Computed values

When α-MgCl$_2$ is calculated with r2SCAN+rVV10, the maximum phonon frequency ω$_{max}$ at the Gamma point (no NAC) is 350 1/cm, the dominant Raman peak position (120–400 cm⁻¹ window) is 247 1/cm, the differential Raman cross-section per unit volume of the most intense peak between 120 and 400 cm⁻¹ is 96.9 10⁻⁹ per cm and steradian, the differential Raman cross-section per unit volume summed over all non-LO lines between 120 and 400 cm⁻¹ is 103.9 10⁻⁹ per cm and steradian and the Raman area ratio A$_{peak}$/A$_{total}$ (strongest peak within 120–400 cm⁻¹ over full spectrum) is 93 %. We ran r2SCAN+rVV10, averaged at 300 K on Ag$_2$Cd$_5$In$_4$Se$_{12}$ [P2$_1$] and found that its average effective mass of holes is 1.31 m_0. When AcRh$_2$ [Fd$\bar{3}$m] is calculated with PBEsol, the density is 12.48 g/cm³ and the electronic DOS g(E$_F$) is 0.43 per eV per atom. When RbLaS2 [R-3m] is calculated with LDA, the 1/α at 30.4 nm (TDDFT) is 54.3 nm, the 1/α at 58.4 nm (TDDFT) is 9.8 nm, the TDDFT reflectance at 30.4 nm is 0.56 %, the TDDFT reflectance at 58.4 nm is 6.2 % and the attenuation length at λ = 30.4 nm normalized to its value at λ = 58.4 nm is 5.5.